Si(111) with singly terminated top-layer atoms (5.2 per nm² carrying I instead of H, any others keeping H), recoil ejection of I from the surface, topmost I, bonded to 1 surface Si atom, initial velocity along the outward normal, 1.15 nm² supercell, T = 0 K by r²SCAN molecular dynamics (remark: not checked against measurements) -> outward kinetic energy left to the I once it has escaped (estimated after a recoil of 3.7 eV) 0.10 eV, outward kinetic energy left to the I once it has escaped (estimated after a recoil of 3.903 eV) 0.25 eV, outward kinetic energy left to the I once it has escaped (estimated after a recoil of 4.149 eV) 0.48 eV